Simulation summary

| Compound | Symmetry | System | Theory | Remark | Result |
|---|---|---|---|---|---|
| a-In-Zn-O (cation ratio In:Zn = 5:1) | - | O atom (bonded to 3 In and 1 Zn; 2.70 Å from the defect) at an O vacancy (charge +2; the missing O was bonded to 4 In; nearest metals In at 2.3 Å, In at 2.5 Å, In at 2.6 Å, In at 2.7 Å and Zn at 3.2 Å) | DFT-r2SCAN | not checked against measurements; a learned potential made the glass; without the cell's charged background, about 0.2 eV higher per unit of positive charge; with the core hole its sign may differ | initial-state contribution to the O 1s binding energy shift from the average over O atoms in the defect-free film 0.46 eV; initial-state O 1s core-level binding energy shift relative to the same atom in the defect-free structure -0.08 eV |
| clean Ru(0001) surface | - | dichlorobis(cyclopentadienyl)hafnium adsorbed on a full inhibitor layer of acetylacetone (enol) (bound by Hacac → C5H7O2* + ½ H2; 2.5 per nm²), 1.57 nm² cell | transition-state theory on r2SCAN+rVV10 | not checked against measurements; with estimated vibrations | Arrhenius E$_{a}$ for molecular desorption at 250 °C 0.85 eV; log10 of the pre-exponential factor for molecular desorption in s⁻¹ at 250 °C 17.6; log10 k$_{des}$ (k$_{des}$ in s⁻¹) for desorption of the intact molecule at 150 °C 7.5; log10 k$_{des}$ (k$_{des}$ in s⁻¹) for desorption of the intact molecule at 250 °C 9.5; log10 k$_{des}$ (k$_{des}$ in s⁻¹) for desorption of the intact molecule at 350 °C 10.8 |
| SiO2 on Si(111) | - | Si atom (bonded to 4 O at 1.60 to 1.63 Å; 6.0 Å into the amorphous SiO2 from the interface) in a stack | DFT-HSE06 | one small model of the interface | net charge on Si from ground-state IAO population analysis 1.82 e |
| hafnium mononitride (HfN) | Fm$\bar{3}$m | Mn diffusion by exchange with a vacancy, on Hf's site, paired with a vacancy of Hf, rich limits set by the pure elements or spontaneous vacancies, ignoring other compounds | optB86b-vdW on r2SCAN geometries | the same calculation in r2SCAN missed its lab check; diffusion in real samples may be far faster | diffusion activation energy at the equilibrium vacancy concentration under Hf-rich conditions 5.03 eV; diffusion activation energy at the equilibrium vacancy concentration under N-rich conditions 3.37 eV |
| monoclinic ZrO$_{2}$ (space group P21/c) in which lanthanum substitutes for 6.25% of the cations, filling one by one consecutive cation layers normal to b of the polar phase, and 1.56% of the oxygen sites are left empty to compensate | - | stress-free, Zr30La2O63 cell | DFT-HSE06 | not checked against measurements | shortest pseudocubic lattice parameter 5.179 Å; median of the three pseudocubic lattice parameters 5.232 Å; largest pseudocubic lattice parameter 5.342 Å |
| CH3C(N)NH2 adsorbed on Co(0001) | - | - | RPBE//rev-vdW-DF2 | the same calculation in rev-vdW-DF2 missed its lab check | ΔE$_{f}$ (vs. CH$_{4}$(g), NH$_{3}$(g), H$_{2}$(g)) 2.63 eV |
| clean, 2×1-reconstructed (001) face of silicon | - | band of the bend of SiH bonded to two Cl and Ge (the higher in wavenumber of 2 such; one mode per cell) at the reacting site after the step SiH2Cl2(g) → SiHCl2* + H* (at the two atoms of one dimer (bare Si and bare Ge)), 2.4 nm² cell | r2SCAN+rVV10 | not checked against measurements; this method's intensities are noisy on Si and Ge, and weak ones by twofold or more; the product may have lower forms | infrared intensity per cell for polarization perpendicular to the surface 0.8 km/mol |
| α-cristobalite SiO2(101) with 4.9 single silanols per nm² | - | reaction O-SiMe2(NMe2)* + HCOOH → O-SiMe2(O2CH)* + HNMe2 (co-reactant's ligand exchange; following O-H* + SiMe2(NMe2)2 → O-SiMe2(NMe2)* + HNMe2; the grafted Si is bonded to one O of the surface), 1.63 nm² cell | RPBE//r2SCAN+rVV10 | r2SCAN+rVV10 missed its lab check on barriers; the saddle may be that of another motion | ΔE‡ (from the adsorbed state) 0.69 eV; TS energy vs. separated reactants 0.75 eV; E$_{b}$,rev referenced to the adsorbed products 0.89 eV; overall barrier height, largest energy difference between any state and a later, higher one, counting desorption 0.75 eV |
| gaseous RhOF2 | - | name: difluorooxorhodium | ωB97M-V without VV10//ωB97X-D3(BJ) | - | permanent dipole moment 1.77 D |
| wurtzite GaN | P63mc | Fe on Ga's site next to a vacancy of Ga, charge -3, spin 5/2, about C1 symmetry, nucleus: N with 1 Fe at 1.83 Å and 2 Ga at 1.85 to 1.86 Å, 1.83 Å from the atom with the most spin | DD-PBE0 on HSE06 geometries | - | ¹⁴N isotropic hyperfine coupling constant 6.67 MHz; ¹⁴N dipolar HFCC A$_{dip}$ (A∥ = A$_{iso}$ + 2A_dip) 1.46 MHz; ¹⁴N nuclear quadrupole coupling constant 1.22 MHz; Voronoi atomic spin population ρ 0.365 electrons |
| vacuum-separated Hf$_{0.5}$Zr$_{0.5}$O$_{2}$ (001) slab containing 2 cation layers and constructed from the monoclinic structure (space group P21/c) | - | Hf and Zr in alternate planes, with 2 H2O taken up on each face per 27 Å² cell | one-shot HSE06 on r2SCAN+rVV10 orbitals and geometries | not checked against measurements; sensitive to the arrangement of H; the k-mesh can miss a band edge | depth of the bulk conduction band minimum below the higher of the two surface vacuum levels 1.67 eV; electron affinity from the bulk CBM at the surface with the lower vacuum level 1.43 eV |
| clean W(110) surface | - | reaction BuCN → C5H8N* + H* (by C-H scission; BuCN = pentanenitrile), 1.13 nm² cell, gas at 10 Pa | transition-state theory on optB88-vdW//r2SCAN+rVV10 | r2SCAN+rVV10 missed its lab check on sticking probabilities | Arrhenius E$_{a}$ of the reaction from the adsorbed state at 250 °C 0.72 eV; log k (base 10, k in s⁻¹) for the surface reaction from the adsorbed state at 250 °C 5.5; log10 k$_{r}$ (reverse reaction, k$_{r}$ in s⁻¹) at 250 °C 4.2; log10 of the reaction probability at 250 °C 0.0 |
| amorphous HfAl2O5 | - | reaction Al-O + NH3 → Al-NH2 + H-O of one molecule with one Al-O bond, at one 1.8 Å bond picked for a low transition state, with the attacked Al bonded to 4 O, and the leaving O to 3 Al at angles of 120° and 131° to the bond | rev-vdW-DF2 on r2SCAN+rVV10 geometries | the same calculation in r2SCAN+rVV10 missed its lab check on reaction energies; a learned potential made the glass; other bonds change too; the search is unsure in glasses with a metal; includes a lasting rearrangement of the glass | reaction energy relative to the gas-phase molecule and the pristine glass (negative = exothermic) 0.19 eV |
| amorphous oxide with a metal composition of In:Ga:Zn = 2:3:1 | - | O atom (neighbours Ga at 1.79 Å (which has 4 O), In at 2.09 Å (6 O); 3.47 Å from the defect) at an O vacancy (charge +2; the missing O was bonded to 1 In, 1 Ga and 1 Zn; nearest metals In at 2.8 Å, Zn at 2.9 Å, Ga at 3.1 Å, In at 3.3 Å and Ga at 3.5 Å) | HSE06 ΔSCF on r2SCAN geometries | not checked against measurements; a learned potential made the glass; includes a lasting rearrangement of the glass; without the cell's charged background, about 0.2 eV higher per unit of positive charge | O 1s binding energy relative to the average for oxygen in the defect-free film -0.42 eV |
| amorphous Al$_{2}$O$_{3}$ film between (0001)-oriented ruthenium electrodes | - | model's 67 O atoms bonded to three Al in the amorphous Al2O3 in a stack | PBEsol on r2SCAN geometries | atoms' shifts narrowly missed their lab check; one small model of the interface; the stack has a lower, rebuilt form; the shift's zero is unsure by a few tenths of an eV | mean oxygen 1s core-level binding-energy shift (initial state) from the average over the amorphous Al$_{2}$O$_{3}$ region 3 to 5.5 Å from the metal 0.05 eV; lowest initial-state O 1s chemical shift referenced to the mean peak position in amorphous Al$_{2}$O$_{3}$ between 3 and 5.5 Å from the metal -0.67 eV; highest O 1s binding energy shift in the initial-state approximation, relative to the average binding energy in amorphous Al$_{2}$O$_{3}$ at 3–5.5 Å from the metal 0.92 eV |
| one W atom adsorbed on free-standing monolayer graphene with a pentagon-heptagon grain boundary of tilt angle 21.8° | - | - | RPBE on r2SCAN+rVV10 geometries | the same calculation in r2SCAN+rVV10 missed its lab check | E$_{ads}$ at the most favorable site, referenced to the isolated atom, positive for binding 0.62 eV; E$_{TS}$ − E$_{free}$ atom for penetration through the sheet 1.80 eV; most favorable site energy, adatom on the perfect sheet as reference -0.56 eV; energy at the top of the pass-through path measured from the adatom state on the pristine monolayer 1.85 eV |
| amorphous In-Ga-Zn oxide (In:Ga:Zn = 2:1:3) | - | In atom (neighbours O at 2.04, 2.11, 2.12, 2.15 and 2.26 Å; nearest metal Ga at 2.93 Å; 4.78 Å from the defect) at an O vacancy (charge +1; the missing O was bonded to 2 In and 1 Zn; nearest metals In at 2.1 Å, In at 2.3 Å, Zn at 2.3 Å, In at 3.0 Å and In at 3.2 Å) | HSE06 on r2SCAN geometries | not checked against measurements; a learned potential made the glass; this method's Ga and In couplings were 30 to 70% too small in two measured radicals; the isotropic part lacks core polarization; this form is never the stable one in HSE06 | A$_{iso}$(¹¹⁵In) 124 MHz; principal hyperfine parameter A$_{ii}$ of ¹¹⁵In (smallest in magnitude) 121 MHz; ¹¹⁵In hyperfine coupling tensor principal component (intermediate in magnitude) 121 MHz; strongest principal hyperfine coupling to the indium-115 nucleus 131 MHz |
| Ti$_{2}$AlC | P6$_{3}$/mmc | Ru diffusion by exchange with a vacancy, on Al's site, paired with a vacancy of Al | DFT-r2SCAN | this method missed its lab check; a lower path may be missing; diffusion in real samples may be far faster | activation energy of diffusion with equilibrium vacancies, referenced to bulk Al 3.64 eV |
| an O vacancy near the interface of HfO2 on Si(001) | - | 2.7 Å into the amorphous HfO2 from interface 1, the upper (001) face of Si against HfO2, at a site bonded to 3 Hf | HISS | one site in one model; shallow levels aren't counted; a nearby site is lower; a lower state of another sort isn't counted; a lower structure may be missing | q for all E$_{F}$ within the Si band gap 2 e |
| gas-phase dissociative electron attachment e⁻ + ZnEt2(OH2) → ZnEt(OH2)⁻ (as loosely held pieces) + C2H5 | - | - | r2SCAN-D4//ωB97X-D3(BJ) | not checked against measurements | thermochemical threshold at 0 K 1.65 eV |
| amorphous Al2O3 with 7.2 OH per nm² | - | reaction O-H* + Hf(NMe2)4 → O-Hf(NMe2)3* + HNMe2 (Hf(NMe2)4 = tetrakis(dimethylamido)hafnium) at a full inhibitor layer of bis(dimethylamino)dimethylsilane (bound by SiMe2(NMe2)2 + H* → SiC4H12N* + C2H7N; 1.8 per nm²), less one molecule per cell,, 1.11 nm² cell, gas at 10 Pa | transition-state theory on rev-vdW-DF2//r2SCAN+rVV10 | not checked against measurements; one patch of a glass that a learned potential made; other bonds change too; the slab has a lower form; with estimated vibrations | log10 k$_{r}$ (reverse reaction, k$_{r}$ in s⁻¹) at 250 °C -2.9; k$_{B}$ T² d ln k$_{des}$/dT for the gaseous product at 250 °C 1.40 eV; log10 k$_{des}$ (k$_{des}$ in s⁻¹) for the gaseous product at 250 °C 3.3 |
| gas-phase reaction Sn(NH2)2(NMe2)2 → Sn(NH2)2(NMe2) + NMe2 | - | - | a collision-limit estimate on ωB97M-V//PBE0-D3(BJ) | not checked against measurements | log10 k$_{∞}$ (s⁻¹), upper bound, 200 °C -6.5; log10 k$_{∞}$ (s⁻¹), upper bound, 300 °C -1.8; log10 k$_{∞}$ (s⁻¹), upper bound, 400 °C 1.5 |
| bare Cu(100) surface | - | ordered monolayer of the thiol C11H24OS (R-SH → RS* + ½ H2, R = 11-hydroxyundecyl), 4.51 molecules per nm², 2 per cell | r2SCAN+rVV10 on rev-vdW-DF2 geometries | this kind of calculation missed its lab check; without the metal adatoms that real thiolates bind; such changes were mostly too negative | Φ$_{coated}$ − Φ$_{uncoated}$ -1.94 eV |
| gaseous RuOF4 | - | 10 Pa in 100 Pa of N2 | unimolecular rate theory on PBE0-D3(BJ) | the same calculation in ωB97M-V missed its lab check on main-group rates | upper bound on the total one-step unimolecular decomposition rate constant, as log10(k/s⁻¹), at 100 °C -21.0; upper bound on the total one-step unimolecular decomposition rate constant, as log10(k/s⁻¹), at 200 °C -13.3; upper bound on the total one-step unimolecular decomposition rate constant, as log10(k/s⁻¹), at 300 °C -8.5; upper bound on the total one-step unimolecular decomposition rate constant, as log10(k/s⁻¹), at 400 °C -5.2; temperature for an upper-limit total one-step unimolecular decomposition rate of 0.01 s⁻¹ 545 °C |
| a-In-Zn-O (cation ratio In:Zn = 1:5) | - | O atom (bonded to 4 Zn; 2.96 Å from the defect) at an O vacancy holding one H (charge +1; as H on metal; the missing O was bonded to 4 Zn; nearest metals Zn at 2.0 Å, Zn at 2.1 Å, Zn at 2.2 Å, Zn at 2.6 Å and Zn at 3.6 Å) | LAK on r2SCAN geometries | such values missed their lab check; a learned potential made the glass; includes a lasting rearrangement of the glass; the sign means little, as η is near 1 | ¹⁷O quadrupole coupling constant (C_Q) 1.98 MHz |
| hydroxylated m-ZrO$_{2}$($\bar{1}$11) with 4.5 × 10¹⁴ bridging OH/cm² | - | RuO4 adsorbed, 1.33 nm² cell | HSE06-D3(BJ)//r2SCAN+rVV10 | not checked against measurements; includes a rearrangement of the surface | molecular ΔE$_{ads}$ (negative for binding) -1.30 eV |
| CuAu-I ordered In$_{0.5}$Ga$_{0.5}$As | P$\bar{4}$m2 | point defect O$_\text{As}$, In and Ga in alternate (001) planes (the real alloy is mostly random), charge +1, Cs symmetry, atom: the defect's O, with 1 Ga and 2 In as neighbours | DFT-r2SCAN | - | ω$_{E}$ (stiffest axis, all other atoms clamped) 434 cm-1; single-atom vibrational frequency along the axis of intermediate stiffness with all other atoms frozen 377 cm-1; lowest vibrational wavenumber from the single-atom partial Hessian (all other atoms frozen) 222 cm-1 |
| gaseous AlMeCl | - | name: chloro(methyl)aluminium | ωB97X-D3(BJ) | - | Hirshfeld charge q(Al) 0.39 e; methyl ligand Hirshfeld charge q(Me) -0.15 e; Hirshfeld charge q(Cl) -0.24 e; Hirshfeld spin on Al 0.77; spin population on the CH₃ ligand from Hirshfeld analysis 0.15; Hirshfeld spin on Cl 0.08 |
| initially bare NiSi(010), in the setting Pnma, whose b is the shortest axis, after adsorbing 0.9 Cl per nm² | - | reaction HCl(g) → Cl(surface) + 1/2 H2(g), 1.13 nm² cell | r2SCAN+rVV10 | not checked against measurements; the starting surface has a lower form | coverage-averaged reaction energy, 0 → this coverage -1.64 eV |
| rutile TiO2 | - | (110) film strained 50% of the way to the lattice of IrO2, space group Cmm2, the ideal rutile cell's axes a ≤ b, single domain at 0 K and fixed strain | DFT-PBEsol | the same calculation in r2SCAN+rVV10 missed its lab check; the cell is polar, so this may be a frozen ferroelectric's response; undoped rutile TiO2 comes out much too soft | average static dielectric constant 120; out-of-plane static dielectric constant 144; static κ along the a axis 130; static ε$_{r}$ along b 130; static k value in the c direction 99.3 |
| the gas-phase dissociative electron attachment e⁻ + TaF(NH2) → TaF + NH2⁻ | - | - | ωB97M-V//ωB97X-D3(BJ) | not checked against measurements; a ground state's spin is unsure | thermochemical threshold at 0 K 3.82 eV |
| heavily Ga-doped 4H-SiC (P6_3mc) with 2.78% substitution on the Si sublattice (1.3×10²¹ cm⁻³) | - | periodic array of neutral dopants, site beside 4 C (hexagonal), at the undoped r2SCAN lattice, site symmetry 3m, no spin-orbit coupling | DFT-r2SCAN | the same calculation in HSE06 missed its lab check; another form is close in energy, and other methods may prefer it | optical m* (undoped host, RBA, same hole density p) 1.07 m0; unscreened free-carrier plasma energy from rigid emptying of the undoped host's valence bands to the same hole concentration 1.32 eV |